Simulation summary

Ni at the Σ11 (113)[1-10] symmetric tilt grain boundary in bcc Mo, one solute atom per 0.99 nm²; r2SCAN (remark: this method missed its lab check); minimum segregation energy over all sites, relative to a substitutional site in bulk Mo (negative if bound): -1.53 eV